DFT results

Q: What does r2SCANh give for ordered Si0.5Ge0.5 in P6_3mc?
A: The calculated band gap is 1.16 eV.
Measurements on Si0.5Ge0.5 (alloy, amorphous) find an optical gap of 1.45 eV (film, hydrogenated a-Si,Ge:H, about 50 at.% Ge, glow discharge, Tauc plot).